At the hybrid DFT (HSE06) level, a substitutional Sn impurity at the Te site in α-arsenic(III) telluride (Wyckoff position 4i, 3-fold coordinated by As, average bond length 2.80 Å) shows a displacement of the Sn atom from the lattice site (charge -2) of 0.43 Å.
According to ωB97M-V/SMD//B3LYP-D4, the aqueous cleavage of the Ti-N bond of Ti(NH2)3-NHTi(NH2)3 (a cluster model of a nitrogen-rich nitride of Ti) by HF2⁻ (3 further explicit waters, etchant at 1 mol/L, a path on which the metal first binds the new group) (remark: this method missed its lab check; the change with temperature is unreliable; rough, as its top isn't a saddle; the metal has fewer neighbors than in many solids, so may react far more easily than its film; the metal may hold too few waters; ωB97M-V's barriers on metals are below measured ones; forms with a further bridge, which can be much lower, were left out) has a Gibbs energy barrier at 80 °C (largest rise from the reactants or any minimum reached first, even off the path) of 40.7 kJ/mol and a log10 of the Eyring rate per bond in s⁻¹ (80 °C, 1 mol/L of etchant) of 6.9.
At the rev-vdW-DF2 level, SiHI3(ads) on the mixed Mo–Si termination of tetragonal MoSi2(110) (remark: this method missed its lab check; some starts fell apart, so it may be short-lived) shows an adsorption energy (negative if bound) of -3.08 eV and a formation energy (against HI(g), SiH4(g) and H2(g)) of -5.09 eV.
At the ωB97M-V//r2SCAN+rVV10 level, the etch step CF3I(g) → CF3 (on 1 O and 1 Zr) + I (on 2 Zr), with the surface's O-Zr formed (CF3I breaking its C-I bond) on unmodified (001) face of monoclinic-phase ZrO2 (surface area of 1.07 nm² per cell) (remark: not checked against measurements; the surface is metastable, as it has a lower form) shows an activation barrier (from the adsorbed state) of 2.03 eV, a transition-state energy (relative to the separated reactants) of 1.31 eV, a reverse barrier of 4.24 eV and an overall barrier (largest rise from any state to a later one) of 2.03 eV.
According to r2SCAN+rVV10, the band of the bend of OH bonded to two Hf (the 2nd highest in wavenumber of 4 such; one mode per cell) at the reacting site after the step O-H* + SiCl4 → O-SiCl3* + HCl on hydroxylated (-111) surface of monoclinic HfO2 with 2.3 terminal OH/nm² and 2.3 bridging OH/nm² (in-plane cell area of 1.3 nm²) (remark: such values missed their lab check in r2SCAN+rVV10; the product may have lower forms) has a harmonic wavenumber of 990 cm-1 and a harmonic wavenumber with D in place of H of 721 cm-1.
According to PBE0-D3(BJ)/SMD//B3LYP-D4 with no outer waters, the substitution of C3H3N2⁻ for H2O in aqueous [Ir(H2O)6]³⁺ to form [Ir(C3H4N2)(OH)(H2O)4]²⁺ (ligand, in any protonation state: imidazole) (remark: the same calculation in ωB97M-V/SMD missed its lab check; the method's mean absolute error on like measurements is 10.0 log units) has a log10 of the binding constant at 25 °C of 36.4.
At the rev-vdW-DF2 on r2SCAN+rVV10 geometries level, one Br atom on free-standing monolayer 1H-MoS2 with two S vacancies, one in each face and as close as they can be (where it lands) shows a net spin moment of 1 μB.
According to ωB97M-V/C-PCM//B3LYP-D4, the aqueous cleavage of the Si-N bond of Si(NHSiH3)(NH2)2-NHSiH3 (a cluster model of silicon nitride) by water (helped by NH3) (3 further explicit waters, etchant at 1 mol/L, associative path) (remark: this method missed its lab check; in ωB97M-V/SMD it lies below a neighboring minimum, so is no barrier from that side) has a Gibbs energy of the second transition state relative to the separated reactants (2 H transfers, 25 °C) of 74.4 kJ/mol and a Gibbs energy of the fourth transition state relative to the separated reactants (Si-N breaks, 25 °C) of 50.6 kJ/mol.
At the DFT (r2SCAN) level, a Zn atom (bonded to 4 O; 2.90 Å from the defect) at interstitial H (charge -1; as a hydroxyl; nearest metals Zn at 2.3 Å, Zn at 2.3 Å, Zn at 2.6 Å, In at 2.6 Å and In at 2.6 Å) in amorphous indium zinc oxide with an atomic In:Zn ratio of 1:5 (remark: such values missed their lab check; a learned potential made the glass; metals trap two of the electrons, and in HSE06 such forms are almost never as stable as charge +1) shows a quadrupole coupling C_Q of ⁶⁷Zn of -8.4 MHz and a field-gradient asymmetry η of 0.71.
According to transition-state theory on r2SCAN+rVV10, a single Co adatom at an A step (with a square microfacet) of Ag(111) (remark: this method missed its lab check on barriers; the prefactor is assumed, and may be tenfold off) has a rate per path of descending the step by exchange (25 °C) of 3.6e+08 s⁻¹, a rate per path of descending the step by exchange (100 °C) of 2e+09 s⁻¹, a rate per path of descending the step by exchange (250 °C) of 1.5e+10 s⁻¹ and a rate per path of descending the step by exchange (400 °C) of 4.5e+10 s⁻¹.
At the DFT (r2SCAN) level, a tantalum mononitride(10-11) slab (#187) (WC-type, 17.2 Å thick, relaxed p(1×1) cell, d(cut) = 1.59 Å, Ta termination opposite N termination, Ta side, Ta at 1.85 Å below the surface-most atom) (remark: r2SCAN probably overstates the clean faces' magnetism) shows an outward displacement from the bulk site of 0.00 Å, a lateral displacement from the bulk site of 0.00 Å, a Bader charge of 1.66 e, a shortest Ta-N distance of 2.182 Å and an atomic magnetic moment of 0.04 μB.
According to DFT (r2SCAN), B on Si's site next to P on Si's site in HfSiO4 (I41/amd) (in its lowest form at each charge) (remark: the pair may not be bound; not checked against measurements) has a relaxation volume (charge -2, Fermi level at the valence band top) of -0.9 Å³, a relaxation volume (charge -2, Fermi level at the conduction band bottom) of -8.8 Å³, a slope of the formation energy with tensile biaxial strain in the (001) plane (charge -2, Fermi level at the valence band top) of 54 meV/%, a slope of the formation energy with tensile strain under uniaxial stress along [100] (charge -2, Fermi level at the valence band top, minimum over orientations) of 22 meV/% and a slope of the formation energy with tensile strain under uniaxial stress along [100] (charge -2, Fermi level at the valence band top, maximum over orientations) of 29 meV/%.
According to DFT (r2SCAN), an O atom (bonded to 2 In and 1 Ga; 2.89 Å from the defect) at interstitial H (charge -1; as H on metal; nearest metals Ga at 1.7 Å, In at 1.9 Å, Ga at 3.1 Å, Ga at 3.2 Å and In at 3.2 Å) in amorphous In-Ga oxide (In:Ga = 1:2) (remark: such values missed their lab check; a learned potential made the glass; usually not the lowest form at this charge; includes a lasting rearrangement of the glass) has a quadrupole coupling C_Q of ¹⁷O of 3.81 MHz and a field-gradient asymmetry η of 0.43.
At the HSE06 on r2SCAN geometries level, an O atom (bonded to 3 Ga; 3.15 Å from the defect) at interstitial H (charge -1; as H on metal; nearest metals Ga at 1.6 Å, Ga at 2.6 Å, Ga at 2.7 Å, Ga at 2.8 Å and Zn at 2.9 Å) in amorphous Ga-Zn oxide (Ga:Zn = 5:1) (remark: such values missed their lab check; a learned potential made the glass; usually not the lowest form at this charge) shows a quadrupole coupling C_Q of ¹⁷O of 4.62 MHz.
At the RPBE//rev-vdW-DF2 level, the reaction cyclo[C(CH3)CH2CH2CH2CH2]* → cyclo[C(CH3)CH2CH2CH2CH]* + H* on Sc/Si-terminated ScSi(010) (axes c < a < b) (remark: not checked against measurements) shows a reaction energy (each species adsorbed separately) of 0.13 eV.
According to PBEsol ΔSCF on r2SCAN+rVV10 geometries, a C atom (in a molecule with no bond to the surface; bonded to 2 H, N and C; C-N 1.46 Å, C-C 1.53 Å; one of 5 alike) of intact adsorbed Ta(NtBu)(NEt2)3 on (0001) surface of β-Si3N4 with NH2 and NH coverages of 6.0 and 6.0 nm⁻² (θ = 0.67 nm⁻²) (remark: not checked against measurements) has a core-level C 1s binding-energy shift (relative to C bonded to 2 H, N and C in gaseous Ta(NtBu)(NEt2)3, a mean over 6 such atoms) of -0.61 eV.
At the rev-vdW-DF2//r2SCAN+rVV10 level, the ligand transfer F* + Zn(CH3)2 → CH3* + ZnF(CH3), which hands CH3 to a top Ga atom (originally bonded to 3 F and 2 O) on fluorinated β-Ga2O3(010) with 11.6×10¹⁴ F/cm² (surface area of 1.37 nm² per cell) (remark: not checked against measurements; the product has a lower form; the surface is metastable, as it has a lower form) shows a reaction energy (from the separated reactants to the separated products) of 0.38 eV and a desorption energy of the gaseous product of 1.77 eV.
According to r2SCAN+rVV10, bare Cu(100) following sulfur adsorption, 11.8 × 10¹⁴ cm⁻² S added (surface area of 1.01 nm² per cell) (remark: a rebuilt layer, which a real surface needn't reach) has a mean Bader charge before the modification (surface Cu bonded to 1 S of the added atoms) of 0.02 e, a mean Bader charge after the modification (surface Cu bonded to 1 S of the added atoms) of 0.12 e, a mean length of the intact back bonds to Cu before the modification (surface Cu bonded to 1 S of the added atoms) of 2.515 Å and a mean length of the intact back bonds to Cu after the modification (surface Cu bonded to 1 S of the added atoms) of 2.522 Å.
At the hybrid DFT (HSE06) level, a substitutional Hf impurity at the Al site complexed with a substitutional Zn impurity at the Al site in w-aluminium nitride (charge +1, spin 1/2, about Cs symmetry, nucleus: Zn with 4 N at 1.96 to 2.19 Å, part of the defect, 2.19 Å from the atom with the most spin) (remark: the isotropic part lacks core polarization) shows a principal ⁶⁷Zn hyperfine value (smallest in size) of -36.1 MHz, a principal ⁶⁷Zn hyperfine value (middle in size) of -62.4 MHz and a principal ⁶⁷Zn hyperfine value (largest in size) of -65.4 MHz.
According to ωB97X-D3(BJ), the transition state of the gas-phase ligand exchange TaH2(CH3)Cl2 + SiH4 → TaH3Cl2 + SiH3CH3 (singlet path) has a magnitude of the imaginary frequency of 203 cm-1, a Ta-Si distance (additional bond between the two reactants) of 2.93 Å, a Ta-Si Mayer bond order (additional bond between the two reactants) of 0.33 and a total Hirshfeld charge on the first reactant's atoms of 0.08 e.
At the ωB97M-V/SMD//B3LYP-D4 level, the aqueous cleavage of the Si-Si bond of SiH(SiH3)2-SiH3 (a cluster model of silicon) by F⁻ (6 further explicit waters, etchant at 1 mol/L, direct path with no adduct) (remark: this method missed its lab check) shows a Gibbs energy barrier at 25 °C (largest rise from the reactants or any minimum reached first) of 114.4 kJ/mol, a log10 of the Eyring rate per bond in s⁻¹ (25 °C, 1 mol/L of etchant) of -7.3 and a log10 of the second-order Eyring rate constant per bond in L mol⁻¹ s⁻¹ (25 °C, dilute limit) of -7.3.
At the rev-vdW-DF2 level, N(CH3)2* → CH3NCH2* + H* on Pt(111) (remark: not checked against measurements) shows a reaction energy (each species adsorbed separately) of -0.47 eV.
According to DFT (PBEsol), the band of the wag of CH2 bonded to C and two Rh (one mode per cell) at the reacting site before the step Et* + H* → C2H6 (earlier: C2H6 dissociates at a bond to H) on clean (111) surface of rhodium (in-plane cell area of 1.0 nm²) (remark: not checked against measurements) has an infrared intensity (per cell, field normal to the surface) of 0.7 km/mol.
At the hybrid DFT (HSE06) level, a substitutional C impurity at the O site complexed with a substitutional Sc impurity at the Hf site in hafnium zirconate (#7) (spin-1/2 center of approximate C1 symmetry in the 0 charge state, on the O site bonded to 2 Hf and 1 Zr (mean bond length 2.11 Å), polar o-phase, Hf and Zr ordered on alternate (001) planes) (remark: this charge is never the stable one) shows a net spin on all the C atoms of 0.60 electrons, a net spin on all the Hf atoms of 0.09 electrons, a net spin on all the O atoms of 0.23 electrons, a net spin on all the Sc atoms of 0.01 electrons and a net spin on all the Zr atoms of 0.07 electrons.